First-principles data

With DFT (PBEsol), we obtain for a platinum atom occupying a palladium lattice site (site 4 of 4) in Co₇Pd₄Ni₃ [P3m1, No. 156] (8.33% Pt) (remark: doubtful: differences from other cells or methods may come from unequal k-meshes, smearings or other settings) a net spin magnetic moment per cell of 44.43 Bohr magnetons. With DFT (r2SCAN), we obtain for a neutral fluorine interstitial defect in Al₄N₃P [Pm, No. 6] (32-atom cell) (remark: doubtful) a net spin magnetic moment per cell of 0.333 Bohr magnetons and a highest spin moment of any atom of 0.062 Bohr magnetons. With DFT (r2SCAN), we obtain for a neutral Pt vacancy (next to 4 Mn and 8 Pt) in MnCoPt6 [P4/mmm] (32-atom cell) (remark: not the ground state; doubtful) a net spin magnetic moment per cell of 31.49 Bohr magnetons. With DFT (PBEsol), we obtain for a germanium atom occupying an aluminum lattice site (site 6 of 8) in Al₈AsSb₇ [P3m1, No. 156] (1 in 32) (remark: doubtful: the moment doesn't fit the electron count, so bands are partly filled on this k-mesh) a net spin magnetic moment per cell of 0.556 Bohr magnetons and a highest spin moment of any atom of 0.070 Bohr magnetons. Calculations on a phosphorus atom occupying a sulfur lattice site in Rb₃KS₂ [P4̄m2, No. 115] (1 in 8) with PBEsol+D3(BJ) yield a net spin magnetic moment per cell of 1.001 Bohr magnetons. Calculations on Fe substituting for Rh (7-fold site) in Nb4Rh5As5 [C2] (1 in 10) with LDA+U yield a net spin magnetic moment per cell of 1 Bohr magnetons and a highest spin moment of any atom of 1.815 Bohr magnetons. Calculations on an iodine atom occupying a sulfur lattice site (8-fold site) in CeS₂ [P4/nmm, No. 129] (1 in 16) with optB86b-vdW (remark: doubtful: the cells may be in different spin or electronic states, so their differences needn't come from the stated change) yield a net spin magnetic moment per cell of 2.412 Bohr magnetons. With LMBJ, we obtain for a lead atom occupying an aluminum lattice site in Rh2O3(II)-type Al₂O₃ (1 in 16) a net spin magnetic moment per cell of 1 Bohr magnetons and a highest spin moment of any atom of 0.361 Bohr magnetons.